DFT results

The band of the bend of OH bonded to Hf (mixed with the torsion of OH bonded to Si; the higher in wavenumber of 2 such; one mode per cell) at the reacting site after the step O-Hf(C5H5)(OH)2* + H2O → O-Hf(OH)3* + CpH (earlier: HfCp(NMe2)3 binds at O-H and loses NMe2 as HNMe2, then H2O replaces the grafted group's NMe2 with OH, releasing HNMe2 (twice)) on α-cristobalite SiO2(101) surface with 4.9 single silanol groups per nm² (lateral cell size 1.6 nm²) was studied in PBEsol (remark: not checked against measurements; the product may have lower forms; less sure, as it couples to atoms that were held), where its infrared intensity per cell for polarization perpendicular to the surface equals 0.6 km/mol.